Computed values

Compound; Symmetry; Case; Method; Remark; Calculated energy of the lowest unoccupied state relative to the highest occupied state [eV]
pilsenite (Bi4Te3); R-3m; Sb_Bi (6-fold site), 25% Sb substitution; r2SCAN+D3(BJ); doubtful: the k-points may have missed a band edge, or a crossing of bands; 0.068
Pb3SSeTe; Imm2; In substituting for Pb (site 3 of 3), 16.7% In; hybrid DFT (HSE06); -; 0.000